Calculated properties

At the r2SCAN+rVV10 level, Pr2Pt8B (P-6m2) shows a spin polarisation of the current, negative for the minority spin of 0.0 %, a root-mean-square Fermi velocity of 4.19 10⁵ m/s, a lowest plasma frequency of any direction of 3.06 eV, a resistivity times mean free path of 18.7 10⁻¹⁶ Ω m², a resistivity times mean free path, along the best axis of 13.6 10⁻¹⁶ Ω m² and a resistivity times mean free path, along the worst axis of 22.9 10⁻¹⁶ Ω m².
At the r2SCAN level, W2CrB4 (Immm) shows a spin polarisation of the current, negative for the minority spin of 0.0 %, a lowest plasma frequency of any direction of 2.81 eV, a highest plasma frequency of any direction of 4.31 eV, a mean product of resistivity and mean free path of 14.9 10⁻¹⁶ Ω m², a resistivity times mean free path, along the best axis of 10.5 10⁻¹⁶ Ω m² and a resistivity times mean free path, along the worst axis of 21.2 10⁻¹⁶ Ω m².